Simulation summary

r2SCAN+rVV10//rev-vdW-DF2 run on AlF adsorbed on Al/Ni-terminated NiAl(110) (remark: the same calculation in rev-vdW-DF2 missed its lab check on binding energies) finished: harmonic free energy of adsorption at 10 Pa (200 °C) = -1.55 eV, harmonic free energy of adsorption at 10 Pa (300 °C) = -1.32 eV, harmonic free energy of adsorption at 10 Pa (400 °C) = -1.09 eV
scalar-relativistic MP2 run on B–Ar pair (neutral atoms, isolated), lowest state found, head-on (180° c.m. scattering), c.m. energies (remark: not checked against measurements) finished: distance of closest approach (at 1 eV) = 2.002 Å, distance of closest approach (at 3 eV) = 1.588 Å, distance of closest approach (at 10 eV) = 1.243 Å, distance of closest approach (at 30 eV) = 0.994 Å, distance of closest approach (at 100 eV) = 0.732 Å, distance of closest approach (at 300 eV) = 0.4828 Å
DFT (LDA) run on 8-formula-unit perovskite SrTiO3 cell containing 2 Ta in place of Ti and 1 vacant Sr site, minimum-energy configuration among those sampled, fully optimized, P2 symmetry, a ≤ b ≤ c in pseudocubic notation (remark: the same calculation in PBEsol on the r2SCAN+rVV10 structure missed its lab check) finished: optical permittivity along a = 5.97, optical permittivity along b = 6.03, optical permittivity along c = 5.80
DFT (r2SCAN) run on aluminum nitride (AlN), Ru-on-Al substitution, spin magnetic moments of 2 and 3 μB in charge states -1 and -2, respectively (remark: the spin is unsure; a lower electronic state was found; the carrier changes its orbital on the way; such barriers missed their lab check, and real ones can be far lower) finished: classical capture barrier from the configuration-coordinate curves (electron capture at charge -1) = 0.01 eV, Marcus capture barrier (electron capture at charge -1) = 0.01 eV, Marcus capture barrier (hole capture at charge -2) = 1.84 eV
r2SCAN+rVV10 run on non-polar orthorhombic (Pbcn) HfO2 with Sn on 6.25% of the cation sites and uncompensated vacancies on 3.12% of the O sites, 0 GPa, Hf30Sn2O62 quasirandom supercell, single configuration finished: mean Bader charge of Sn = 1.46 e, mean Bader charge of Hf = 2.73 e, mean Bader charge of O = -1.37 e
HSE06 + a hydrogenic model with r2SCAN's band mass run on ZnInGaO4 (space group R3m), Bi on Zn's site (remark: spin-orbit coupling matters here, and is left out; the host's gap may be too narrow) finished: transition level above valence band (+1/0) = 3.01 eV, transition level below conduction band (+1/0) = 0.03 eV
r2SCAN on r2SCAN+rVV10 geometries run on bare Rh(111) slab, O atom (in CO; bonded to C) of the adsorbed product of the step W(CO)5* → W(CO)4* + CO* (earlier: W(CO)6 dissociates at its bond to CO), at a coverage of 1.01/nm² (remark: the product may have lower forms) finished: Bader charge of O (ground state) = -1.07 e, Bader charge of O (with the core hole, counting its charge) = -0.71 e, adsorbate's gain of Bader electrons with the core hole (which overstates the charge transfer) = 0.92
r2SCAN + harmonic transition-state theory run on an O vacancy near the interface of amorphous HfO2 on amorphous Al2O3, 0.1 Å into the amorphous Al2O3 from interface 1, total charge +1, reaction: H in the O vacancy → the vacancy + H on a nearby anion (remark: one path at one site in one model; only H's modes are counted, with one too many at the saddle; no tunnelling; not checked against measurements) finished: kinetic isotope effect on the forward rate, hydrogen over deuterium (at 125 °C) = 0.9, kinetic isotope effect on the forward rate, hydrogen over deuterium (at 400 °C) = 0.9, kinetic isotope effect on the reverse rate, hydrogen over deuterium (at 125 °C) = 2.1, kinetic isotope effect on the reverse rate, hydrogen over deuterium (at 400 °C) = 1.5
rev-vdW-DF2 run on the reaction CH3NH* → CH3* + NH* on W(110) finished: C-N distance in the transition state (breaking bond) = 1.93 Å, magnitude of the transition state's imaginary frequency (rigid slab) = 668 cm-1, net Bader charge on the adsorbate in the transition state = -0.75 e, zero-point correction to the forward barrier = -0.13 eV
RPBE//r2SCAN+rVV10 run on H-passivated Al0.25Ga0.75N(0001), except at the reaction site, reaction NH2* + H* → NH3(g) (recombinative desorption) at two neighbouring top atoms (Ga-NH2 and Ga-H), θ_H = 0.75 ML, cell area 1.04 nm² (remark: r2SCAN+rVV10 missed its lab check on barriers; one random arrangement of the alloy; the surface rearranged as it relaxed) finished: activation barrier = 1.37 eV, reverse barrier (from the adsorbed products) = 0.55 eV, overall barrier (largest rise from any state to a later one, desorption included) = 2.08 eV
RPBE on rescaled r2SCAN geometries run on Al3Sc (space group Pm-3m), free-standing 3.07 nm thick (111) film, 13 atomic layers, with 3.5 H atoms/nm² adsorbed in an ordered layer on the top face finished: density of states at the Fermi level (per atom of the conductor) = 0.339 states/(eV atom)
PBEsol (partly with r2SCAN force constants) + T-matrix and Boltzmann transport run on cubic diamond (carbon), substitutional As impurity, charge state +1, free-carrier scattering neglected (remark: the same calculation in r2SCAN missed its lab check on dopants that give free carriers; from a small supercell, whose images affect the defect strongly) finished: threshold defect concentration (lowering the lattice thermal conductivity at 300 K by 10%) = 1.4e+18 cm⁻³, threshold defect concentration (lowering the lattice thermal conductivity at 300 K by 50%) = 2.3e+19 cm⁻³
HSE06 + Boltzmann transport with a constant mean free path run on Ta3AlC2 MAX phase, r²SCAN geometry (remark: the same calculation in r2SCAN missed its lab check; this method found a gap on its coarse mesh, which may be false) finished: apparent carrier density from the size of the mean Hall coefficient at 295 K = 0.390 ×10²² cm⁻³, Hall mobility at 295 K per nm of mean free path = 1.83 cm²/(V s)
optB88-vdW//r2SCAN+rVV10 run on a-Si3N4 with an areal density of 4.3 per nm² for NH2 and 4.3 per nm² for NH, reaction RuO4 → RuO4* (in which the surface's Si-N bond parts) at a full inhibitor layer of 2,2,6,6-tetramethyl-3,5-heptanedione (enol) (bound by Hthd + NH2* → C11H19O2* + NH3; 1.7 per nm²), 1.16 nm² of surface per supercell (remark: not checked against measurements; a structure isn't fully relaxed; from a constrained structure, not a true saddle; its edge-sharing tetrahedra may be unusually reactive; its electronic state is in doubt; one patch of a glass that a learned potential made; other bonds change too; the slab has a lower form) finished: transition-state energy (relative to the separated reactants) = 3.20 eV, activation barrier (from the adsorbed state) = 3.86 eV, shift of the transition-state energy by the inhibitor (inhibited less uninhibited surface, each at its best site) = 3.01 eV
rev-vdW-DF2//r2SCAN+rVV10 run on SiMe4 adsorbed on α-cristobalite SiO2(101) with 4.9 single silanols per nm², molecularly adsorbed at 0.61 per nm² (remark: the same calculation in r2SCAN+rVV10 missed its lab check) finished: adsorption energy (negative if bound) = -0.37 eV
DFT (r2SCAN) run on added nitrogen atom in amorphous Ti37Al27C36, in one cell, at the highest saddle of the easiest endless path, with nearby atoms Al 1.81, Al 1.85, Al 1.93, Ti 2.41 Å away, without zero-point energy (remark: not checked against measurements; for H in metallic glasses such barriers are mostly above the measured ones; a learned potential made the glass) finished: activation energy of permeation (per atom, from N2 gas) = -0.49 eV, activation energy of diffusion = 1.28 eV
r2SCAN+rVV10//rev-vdW-DF2 run on Nb(CH3)3Cl2* + H* -> Nb(CH3)3Cl* + HCl* step on the Si-terminated NbSi2(10-12) slab (remark: this method puts whole depositions too far uphill) finished: reaction energy (each species adsorbed separately) = 1.06 eV
r2SCAN + transition-state theory with r2SCAN vibrations run on Si adatom on Si-terminated fluorite CoSi2(111), unreconstructed surface, lowest-energy termination (remark: this method missed its lab check on pure metals' adatoms; its lowest form is Si on Co's site plus Co adatom; the vibrations may not be converged with the k-points; this ideal face wouldn't be stable in equilibrium) finished: log10 of the defect's own diffusion coefficient in cm²/s at 300 °C = -8.8
DFT (r2SCAN) run on amorphous 4:2:3 indium-gallium-zinc oxide, O atom (bonded to 3 In and 1 Zn; 1.89 Å from the defect) at interstitial H (charge +1; as a hydroxyl; nearest metals Zn at 2.4 Å, In at 2.4 Å, In at 2.7 Å, In at 2.8 Å and In at 3.0 Å) (remark: such values missed their lab check; a learned potential made the glass) finished: quadrupole coupling C_Q of ¹⁷O = -2.24 MHz, field-gradient asymmetry η = 0.89
ωB97M-V/C-PCM//B3LYP-D4 run on aqueous reaction Ga(OH)2(H2O)-OSi(OH)3 + F⁻ (Ga–O cleavage, Ga silicate cluster model), microsolvated by 3 extra waters, 1 mol/L etchant, metal binds the entering ligand first (remark: this method missed its lab check; includes the metal's uptake of water; the metal may hold too few waters; forms with a further bridge, which can be much lower, were left out) finished: Gibbs energy of the product complex relative to the separated reactants (25 °C) = -33.8 kJ/mol
r2SCAN+rVV10 on rev-vdW-DF2 geometries run on H–Si(111) (one H on each surface Si), ordered monolayer of the alkene C8H8 (Si-H* + R-CH=CH2 → Si-CH2CH2R*, R = phenyl), molecular coverage 5.21 nm⁻², 2 per periodic cell (remark: not checked against measurements) finished: reaction energy per molecule (from the uncoated surface and the gas, negative if favourable) = -1.51 eV
hybrid DFT (HSE06) run on P42/nmc HfO2 containing 6.25 cation% La, 6.25 cation% Y and compensating vacancies on 3.12% of O sites, 0 GPa, Hf28La2Y2O62 quasirandom supercell, single configuration (remark: the same calculation in r2SCAN+rVV10 missed its lab check; the tetragonal cell is distorted, and is tetragonal only on average) finished: mean static permittivity (at fixed strain) = 32.3, lowest principal static permittivity (at fixed strain) = 21.9, middle principal static permittivity (at fixed strain) = 34.4, highest principal static permittivity (at fixed strain) = 40.5
r2SCAN-D4/SMD//B3LYP-D4 with 12 explicit outer waters run on ligand-exchange equilibrium [Ru(OH)4(H2O)2] + NH3 ⇌ [Ru(NH3)(OH)4(H2O)] + H2O in water (remark: not checked against measurements, and ωB97M-V/SMD's mean absolute error on binding constants is 1.8 log units) finished: log10 of the equilibrium constant at 25 °C = 5.9
RPBE + transition-state theory with a kT/h prefactor run on Si dangling-bond defect backed by Ge, O and Si, one each, near the interface of HfO2/SiO2 on Si0.75Ge0.25(001) strained to Si, 0.6 Å into the Si0.75Ge0.25 from interface 1, the upper (001) face of Si0.75Ge0.25 against SiO2, total charge 0, reaction: Si-H + NH3 → Si-NH2 + H2 (remark: one path at one site in one model; an end point may not be fully relaxed; the products have a lower arrangement; not checked against measurements) finished: log10 of the zero-point-corrected reverse rate per second (at 125 °C) = 0.7, log10 of the zero-point-corrected reverse rate per second (at 400 °C) = 5.9